Formula & Space group & System & Method & Remark & Ionization energy [eV] & experiment \\
\hline
GaIn2ScN4 (0 1 0) surface & No. 8 & 8.0 Å thick layer & hybrid DFT (HSE06) & doubtful: the k-mesh, or the interpolation on it, may be too coarse & 4.61 & - \\
SnPbMgSe3 (11-20) surface & No. 156 & 6.2 Å thick layer & DFT (r2SCAN) & - & 4.67 & - \\
NbZrO4 (1 1 0) surface & No. 109 & 9.6 Å thick layer & hybrid DFT (HSE06) & - & 4.14 & - \\
Ba2MgBi2 & Cmc21 & (110) surface, 9.6 Å film & HSEsol & - & 3.09 & - \\
In2HfCl2Br4 & C2/m & (110) surface, 11.7 Å film & r2SCAN+SOC & - & 6.60 & - \\
InAlAsSb & R3m & (11-20) surface, 6.5 Å film & hybrid DFT (HSE06) & - & 5.30 & - \\
diamond cubic Si & Fd-3m & (311) surface, 13.1 Å film, hydrogen-capped & LAK & - & 5.13 & - \\
SrB2C2 (1 0 1) surface & No. 140 & 8.9 Å thick layer & DFT (PBEsol) & - & 3.64 & - \\
magnesium selenite (1 0 0) surface & No. 62 & 11.8 Å thick layer & TASK & - & 6.81 & - \\
AgScP2Se6 & No. 163 & freestanding sheet, 3-layer & HISS & doubtful: the cell may not be fully relaxed & 6.70 & - \\
SrBa2S3 & - & (100)-oriented film, thickness ≈ 11 Å, indexed as {110} in the underlying cubic cell, Pb substituted for the outermost Ba & DFT (r2SCAN) & - & 4.93 & - \\
Sc4N2Se3 (0 1 0) surface & No. 12 & 3.7 Å thick layer & hybrid DFT (HSE06) & - & 6.68 & - \\
ilmenite-type zinc metasilicate (11-20) surface & No. 148 & 4.8 Å thick layer & optB88-vdW & - & 6.94 & - \\
strontium zirconium selenide (0 1 0) surface & No. 62 & 7.9 Å thick layer & N12 & - & 5.07 & - \\
PbSnTe2 & R-3m & (11-20) surface, 11.2 Å film & MVS & - & 4.38 & - \\
AgBSe2 & - & neutral Se vacancy (4-fold site) in a sheet, 32-atom simulation cell & hybrid DFT (HSE06) & doubtful & 5.88 & - \\
RbScO2 & I-42d & (110) surface, 8.4 Å film & HISS & - & 5.67 & - \\
TiZr2S3Se3 & - & Sn atom occupying a Zr lattice site (next to 3 S and 3 Se) in a sheet, substitution level 1/6 & hybrid DFT (HSE06) & - & 6.36 & - \\
lanthanum fluorosulfide (11-20) surface & No. 187 & 4.1 Å thick layer & DFT (PBEsol) & - & 6.73 & - \\
Sc5SbSe5 (1 0 0) surface & No. 12 & 5.8 Å thick layer & hybrid DFT (HSE06) & - & 3.88 & - \\
Cu2O & Pn-3m & (311) surface, 5.1 Å film & HISS & - & 6.53 & Cu2O (Pn-3m): ionisation energy = 5.15 eV (photoemission threshold) \\
ordered Sb2Se1.5Te1.5 & - & freestanding sheet & DFT (r2SCAN) & doubtful & 5.33 & - \\
K2MoO2S2 & C2/c & (001) surface, 12.3 Å film & WC & - & 5.69 & - \\
ordered Hf0.5Zr0.5S2 & No. 12 & freestanding sheet, 1L & HSE06+D3 & - & 7.04 & - \\
lithium metasilicate (1 1 0) surface & No. 36 & 4.7 Å thick layer & DFT (r2SCAN) & - & 5.90 & - \\
ordered Zr0.75Ti0.25Se2 & No. 166 & freestanding sheet, 2-layer & rev-vdW-DF2 & - & 5.61 & - \\
AlCu2BS4 (1 0 0) surface & No. 82 & 7.6 Å thick layer & hybrid DFT (HSE06) & - & 6.17 & - \\
In3Ga3STe5 & Cm & sheet, 1 layer & SOGGA & doubtful & 5.11 & - \\
β-sodium gallate (0 1 0) surface & - & 10.8 Å thick layer & DFT (PBEsol) & - & 5.81 & - \\
InGeTe3 & - & freestanding sheet & DFT (PBEsol) & - & 5.22 & - \\
ZnO & I4/m & (100) surface, 8.2 Å film & DFT (PBEsol) & - & 5.68 & ZnO (P63mc): ionisation energy = 7.82 eV (photoemission threshold) \\
rhombohedral indium monoselenide & - & freestanding sheet, 1L & rVV10 & - & 6.08 & - \\